Task: estimate the harmonic transition-state theory on optB88-vdW//rev-vdW-DF2 result for the reaction Cu(iPr-amd)* → Cu(CH3CH(CH2)NC(CH3)NCH(CH3)CH3)* + H* on Al-terminated θ-CuAl2(001) precovered with 2.7 CH3CH(CH2)CH3 per nm² (1.83 nm² cell, iPr-amd: N,N'-diisopropylacetamidinate) (remark: the same calculation in rev-vdW-DF2 missed its lab check on clean surfaces' barriers; the surface itself rearranges; the layer rearranges into a lower form than its reference; counts from the reactant's rearranged layer; the search may have missed a lower arrangement of the layer; may be too fast, as any rise to the separated fragments isn't counted).
Answer: log10 of the forward rate constant in s⁻¹ (200 °C) -5.9, log10 of the forward rate constant in s⁻¹ (300 °C) -2.7 and log10 of the forward rate constant in s⁻¹ (400 °C) -0.5